Simulation summary

PBEsol gives the band of the bend of CH bonded to two C and Ru (the 4th highest in wavenumber of 4 such; 5 modes per cell) at the reacting site after the step N-H* + RuCp2 → N-Ru(C5H5)* + CpH on β-Si3N4(0001) (NH2: 6.0 nm⁻², NH: 6.0 nm⁻²) (1.5 nm² cell) (remark: such values missed their lab check in r2SCAN+rVV10; the product may have lower forms) an intensity-weighted harmonic frequency ΣI_iω_i/ΣI_i of 827 1/cm.
PBEsol predicts that Ru in place of Al at the Al3Sc(111) / TaN(0001) (WC-type, N-terminated) coincidence interface (one solute atom per 0.87 nm², matched at 1:4 surface cells, rotated by 0°, TaN strained by -1.6% and -1.6%) (remark: not checked against measurements; an idealized interface, with no sites tried inside the TaN) has an impurity segregation energy at the most favourable site with respect to a substitutional lattice site in bulk Al3Sc (negative = exothermic) of -0.22 eV.
r2SCAN+rVV10 predicts that the removal of one surface atom as AlBr3(g) on initially bare α-Al2O3(1-102), after replacing 6.6 O per nm² by 2 Br each (1.22 nm² cell) (remark: not checked against measurements; a rebuilt layer, which a real surface needn't reach; an upper bound) has a removal energy at the easiest site found, with any ligands taken from the surface of 1.12 eV.
LAK on r2SCAN geometries gives cubic SrTiO3 (Pm-3m) doped with Sn on 6.25% of the Ti sites (1.0×10²¹ cm⁻³) (periodic array of neutral dopants, at the undoped r2SCAN lattice, no spin-orbit coupling) (remark: not checked against measurements; forms that distort the whole host were lower) an rms electron–defect scattering matrix element of the dopant multiplied by supercell volume Ω, for q = 0.80 Å⁻¹ at 0.09 eV from the conduction band edge of 120 eV Å³.
harmonic transition-state theory on r2SCAN+rVV10//rev-vdW-DF2 gives the reaction Ir(C2H4)2(acac)* → Ir(C2H4)2* + acac* on Ir(111) precovered with 15.5 Zn per nm² (1.61 nm² cell, acac: acetylacetonate) (remark: the same calculation in rev-vdW-DF2 missed its lab check on clean surfaces' barriers; the barrier may be far too high, as the path may not begin at the reactant's lowest pose; the saddle is mainly another motion than the bond's breaking; may be too fast, as any rise to the separated fragments isn't counted) a base-10 logarithm of the forward reaction rate constant in s⁻¹ at 200 °C of 9.1, a base-10 logarithm of the forward reaction rate constant in s⁻¹ at 300 °C of 9.6, a base-10 logarithm of the forward reaction rate constant in s⁻¹ at 400 °C of 10.0 and a log10 of the reactive sticking coefficient at 300 °C of -0.3.
RPBE//r2SCAN+rVV10 gives a neutral Te atom on Si's site in clean Si(001)-2×1, strained by +1.5% in its plane (2.44 nm² cell) (remark: r2SCAN+rVV10 missed its lab check; includes a rearrangement of the surface; may include the trapping of the dopant's carrier) a ΔE(9→top), negative when favorable of -3.13 eV and an E_seg, 9th → 4th layer, under a dimer row (negative if favorable) of -1.38 eV.
r2SCAN+rVV10 gives Gd-substituted polar orthorhombic HfO2 with Gd on 6.25% of cation sites and 1.56% of the O sites vacant to compensate it ((001) film at +2% biaxial strain, one quasi-random Hf30Gd2O63 cell, uniform polarization reversal with oxygen crossing the cation planes, through Pbcm) (remark: not checked against measurements) a ferroelectric switching barrier of 164.9 meV per formula unit, an energy difference between the reversed and initial states at fixed dopant positions of 4.7 meV per formula unit and a Ps along c (ΔP/2) of 69.5 μC/cm2.
HISS predicts that an In dangling bond (backed by two As and one O) near the interface of HfO2 on In-terminated InAs(001) (0.3 Å into the InAs from interface 1, the upper cation-terminated (001) face of InAs against HfO2, total charge 0, reaction: In• + HCl → In-Cl + H) (remark: one path at one site in one model; the released atom ends up bonded, not free; an end point may not be fully relaxed; not checked against measurements) has a forward reaction barrier of 0.11 eV.
HSE06 on r2SCAN geometries gives an In atom (bonded to 6 O; 3.06 Å from the defect) at interstitial H (charge +1; as a hydroxyl; nearest metals Zn at 2.5 Å, Zn at 2.5 Å, Zn at 2.5 Å, Zn at 2.6 Å and Zn at 2.8 Å) in amorphous indium gallium zinc oxide with an atomic ratio of In:Ga:Zn = 5:1:6 (remark: such values missed their lab check, which had only other elements; a learned potential made the glass; includes a lasting rearrangement of the glass; the sign means little, as η is near 1) a ¹¹⁵In nuclear quadrupole coupling constant (C_Q) of 230 MHz.
r2SCAN+rVV10 gives the reaction Si-F + H2S → Si-SH + HF of one molecule with one Si-F bond in FSG (SiOF) with 7 at.% F (modeled as Si36F8O68) (at one 1.58 Å bond picked as typical, with the attacked Si bonded to F at 1.58, O at 1.60, O at 1.62 and O at 1.62 Å, and the leaving F to 1 Si, with the molecule beside it, before it reacts) (remark: the glass is a bond-switching model) a Si(attacked)–F(leaving) distance of 1.58 Å, a d(Si–S) between the attacked atom and the S from the molecule of 4.30 Å, a distance of the transferred hydrogen atom from the molecule's sulfur atom of 1.34 Å and a distance between the leaving F and the transferred H of 2.69 Å.
RPBE//r2SCAN+rVV10 predicts that the etch reaction ZnF2(s) + 2 PMe3(g) → ZnF2(PMe3)2(g) of crystalline ZnF2 [P42/mnm] (remark: only r2SCAN+rVV10 has a lab check's verdict) has a total reaction energy per atom removed of 0.07 eV.
r2SCAN with half a core hole predicts that an O atom (of a hydroxyl; neighbours Ga at 1.81 Å (which has 4 O), Zn at 1.98 Å (4 O); H at 0.966 Å; 0.97 Å from the defect) at interstitial H (charge +1; as a hydroxyl; nearest metals Ga at 2.4 Å, Zn at 2.6 Å, Ga at 3.2 Å, In at 3.2 Å and Ga at 3.4 Å) in underdense amorphous InGaZnO4 of density 4.75 g/cm³ (remark: such values missed their lab check; a learned potential made the glass; includes a lasting rearrangement of the glass) has a shift in the O K-edge absorption threshold with respect to the same atom without the defect of 2.61 eV and an O K-edge XAS spectral centroid relative to that of the same atom in the absence of the defect of 1.44 eV.